Simulation summary

Calculations on V$_3$MnRu$_4$ (R$\bar{3}$m) with r2SCAN meta-GGA yield a plasma frequency of 2.52 eV, a Fermi-surface rms average of v$_F$ of 2.40 ×10⁵ m/s, an electrical resistivity times electron MFP of 22.2 ×10⁻¹⁶ Ω m², a minimum unscreened plasma frequency of 1.83 eV, an ω$_p$,max of 2.80 eV and an electrical resistivity times electron mean free path (ρ·λ) for transport along the best axis of 17.1 ×10⁻¹⁶ Ω m².
With r2SCAN meta-GGA, we obtain for SrCu4Ag8 (I4/mmm) an interband ε$_2$ at 3 eV of 5.8 and an interband ε$_2$ at 5 eV of 3.6.
Calculations on Ag$_6$PuF$_{12}$ (R$\bar{3}$) with r2SCAN meta-GGA yield a net magnetization of 0.11 Bohr magnetons per atom.
With r2SCAN+rVV10, we obtain for C$_8$H$_9$NOS (P$\bar{1}$) a stiffness matrix element C$_{11}$ of 17.4 GPa, a stiffness matrix element C$_{12}$ of 8.2 GPa, a stiffness matrix element C$_{13}$ of 6.7 GPa, a stiffness matrix element C$_{22}$ of 17.8 GPa, a stiffness matrix element C$_{23}$ of 11.4 GPa and a stiffness matrix element C$_{33}$ of 24.6 GPa.
Calculations on LiNbBr$_6$ (R$\bar{3}$) with r2SCAN+rVV10 yield an energy offset between the first and second valence bands of 0.03 eV.
With r2SCAN meta-GGA, we obtain for Sc$_2$MgP$_2$ (P4/mbm) a resistivity × MFP, worst axis of 82.2 ×10⁻¹⁶ Ω m².
Calculations on WMo$_2$Te$_6$ (P$\bar{6}$m2) with r2SCAN+rVV10 shifted to the HSE06 gap yield a n(E ⊥ c) at 589 nm of 5.22 and a n (E ∥ c, λ = 589 nm) of 3.79.
Calculations on Sr$_3$Au$_4$Zn$_2$Al$_2$ (P$\bar{3}$m1) with r2SCAN meta-GGA yield a wavelength of the dip in reflectivity of 530 nm and a reflectance at the dip minimum of 54 %.
Calculations on CdSb$_2$H$_4$F$_{16}$ (P$\bar{1}$) with HSE06 hybrid DFT yield a calculated lowest direct bandgap of 7.03 eV, a calculated E$_g$^SOC of 6.99 eV and a calculated lowest direct energy gap with spin–orbit effects of 7.03 eV.
Calculations on Fr2NaAsO4 (P2_1/m) with r2SCAN meta-GGA yield a 4s orbital population per As atom (occupied states) of 0.5, a normalized first moment of the occupied As 4s projected density of states about the VBM of -7.38 eV, a 4p orbital population per As atom (occupied states) of 1.2, a normalized first moment of the occupied As 4p projected density of states about the VBM of -3.64 eV, a 2p orbital population per O atom (occupied states) of 5.1 and a normalized first moment of the occupied O 2p projected density of states about the VBM of -1.40 eV.
Calculations on KInCl3 (P-3) with r2SCAN+rVV10 yield an average Bader volume per K atom of 21.4 Å^3, an average Bader volume per In atom of 19.7 Å^3 and an average Bader volume per Cl atom of 33.7 Å^3.
Calculations on LaMg$_{11}$Zn (C2/m) with r2SCAN meta-GGA yield a V/N of 23.1 Å^3/atom.
With r2SCAN meta-GGA, we obtain for La8RuRhIr2 (P2/m) a formation energy from the elements of -0.56 eV/atom.
Calculations on AgSn$_2$Se$_4$ (I$\bar{4}$) with r2SCAN+rVV10 yield a visible light transmittance of a 10 nm film of 49 %, a spectral width of the indefinite-permittivity range of 0.52 eV and an average interband ε₂ between 800 and 2500 nm of 1.5.
Calculations on Li$_5$TiP$_3$ (C2/c) with r2SCAN+SOC yield a r²SCAN energy gap with spin-orbit interaction of 0.86 eV.
Calculations on CoPt$_5$Sb (P4/mmm) with r2SCAN meta-GGA yield an average Bader volume per Co atom of 9.9 Å^3, an average Bader volume per Pt atom of 17.9 Å^3 and an average Bader volume per Sb atom of 16.9 Å^3.
With r2SCAN meta-GGA, we obtain for CaCrCoP$_2$ (I$\bar{4}$m2) a V$_{zz}$(Ca) of -1.11 ×10²¹ V/m², a η of the EFG at Ca of 0.00, a modulus of the calcium nuclear quadrupole coupling e²Qq/h of 1.09 MHz, a highest-frequency Ca NQR line of 0.234 MHz, a V$_{zz}$(Cr) of 1.87 ×10²¹ V/m² and a η of the EFG at Cr of 0.00.
Calculations on ErBiGeO$_5$ (Pbca) with r2SCAN meta-GGA yield a nearest-neighbour Ge–O distance of 1.74 angstrom, a nearest-neighbour Bi–O distance of 2.15 angstrom and a nearest-neighbour Er–O distance of 2.27 angstrom.
Calculations on ordered Ta$_{0.5}$Nb$_{0.5}$Se$_2$ (C2/m) with r2SCAN+rVV10 yield a 5d orbital population per Ta atom (occupied states) of 3.8, a 4d orbital population per Nb atom (occupied states) of 4.1, a 4p orbital population per Se atom (occupied states) of 4.3 and a centroid of the occupied Se 4p PDOS (E$_F$ = 0) of -3.65 eV.
With r2SCAN+U, we obtain for ordered Sr$_{1.5}$Ca$_{0.5}$MnO$_4$ (P4mm) a Pugh ratio (K/G) of 1.63, a speed of longitudinal sound waves of 7.09 km s⁻¹, a sound velocity v$_T$ (shear mode) of 4.12 km s⁻¹, a v$_m$ of 4.57 km s⁻¹, a Debye temperature θ$_D$ of 587 K and a minimal lattice thermal conductivity (k$_{min}$) of 1.6 W/(m K).
With r2SCAN meta-GGA, we obtain for ScIr2Al (P4/mmm) a reflectance at a wavelength of 450 nm of 47 %, a reflectance at a wavelength of 550 nm of 48 %, a reflectance at a wavelength of 633 nm of 47 % and a reflectance at a wavelength of 650 nm of 47 %.
Calculations on PtAuZn$_4$ (C2/m) with r2SCAN meta-GGA yield a mean Bader charge on platinum atoms of -1.11 e, a mean Bader charge on gold atoms of -0.88 e and a mean Bader charge on zinc atoms of 0.50 e.
With r2SCAN meta-GGA, we obtain for monoclinic SiP$_2$O$_7$ a 3p orbital population per Si atom (occupied states) of 1.0, a normalized first moment of the occupied Si 3p projected density of states about the VBM of -7.10 eV, a 3p orbital population per P atom (occupied states) of 1.1, a normalized first moment of the occupied P 3p projected density of states about the VBM of -5.95 eV, a 2p orbital population per O atom (occupied states) of 5.1 and a normalized first moment of the occupied O 2p projected density of states about the VBM of -3.19 eV.
With r2SCAN meta-GGA, we obtain for Ba$_6$RhPtAg (P$\bar{3}$1c) a Fermi-level density of states g(E$_F$) in the presence of SOC of 0.56 per eV per atom.
With r2SCAN shifted to the HSE06 gap, we obtain for AgPd$_2$F$_5$ (C2/m) a refractive index at 589 nm at 26° to the c axis of 1.93, a n (E ∥ b, λ = 589 nm) of 1.96 and an index of refraction at 589 nm along a principal axis tilted 50° from a of 2.03.
With r2SCAN meta-GGA, we obtain for Y$_6$Al$_2$Sn (Immm) a 4d orbital population per Y atom (occupied states) of 2.0, a centroid of the occupied Y 4d PDOS (E$_F$ = 0) of -1.28 eV, a 3p orbital population per Al atom (occupied states) of 2.5, a centroid of the occupied Al 3p PDOS (E$_F$ = 0) of -1.66 eV, a 5s orbital population per Sn atom (occupied states) of 1.4 and a centroid of the occupied Sn 5s PDOS (E$_F$ = 0) of -7.59 eV.
With HSE06 hybrid DFT, we obtain for Ce$_3$AgS$_6$ (Cmc2$_1$) a maximum absolute local magnetic moment on Ce (atomic-sphere integration) of 0.69 μ_B and a maximum absolute local magnetic moment on S (atomic-sphere integration) of 0.13 μ_B.
With r2SCAN+rVV10, we obtain for RbCuMgTe$_2$ (Cmme) an electron density-of-states effective mass of 0.59 mₑ, a conduction-band effective DOS at 300 K of 1.1e+19 cm^-3, an energy separation to the next conduction band of 0.35 eV, a m$_h$* of 1.8 mₑ, a valence-band density-of-states effective mass of 2.5 mₑ and a valence band effective density of states N$_v$ at 300 K of 9.9e+19 cm^-3.
With r2SCAN meta-GGA, we obtain for Y$_2$Mn$_3$Ge$_4$ (Cmce) a resistivity × MFP, worst axis of 45.6 ×10⁻¹⁶ Ω m² and a transport spin polarisation of 30 %.
Calculations on AgPtTeO$_6$ (C2/c) with r2SCAN meta-GGA yield a stiffness matrix element C$_{44}$ of 19.0 GPa, a stiffness matrix element C$_{55}$ of 30.4 GPa, a stiffness matrix element C$_{66}$ of 61.6 GPa, a stiffness matrix element C$_{15}$ of 17.1 GPa, a stiffness matrix element C$_{25}$ of 3.3 GPa and a stiffness matrix element C$_{35}$ of 17.9 GPa.
Calculations on BaMgSiO$_4$ (P6$_3$) with r2SCAN meta-GGA yield a Pugh ratio (K/G) of 2.19, a speed of longitudinal sound waves of 5.60 km s⁻¹, a sound velocity v$_T$ (shear mode) of 2.98 km s⁻¹, a v$_m$ of 3.33 km s⁻¹, a Debye temperature θ$_D$ of 402 K and a minimal lattice thermal conductivity (k$_{min}$) of 1.1 W/(m K).
With r2SCAN meta-GGA, we obtain for TbAsS (Pnma) a shortest As–As bond length of 2.53 angstrom and a nearest-neighbour Tb–S distance of 2.80 angstrom.